DFT results

ErIrGe3 in I4mm, #107 / PBE / heat of formation -0.53 eV atom⁻¹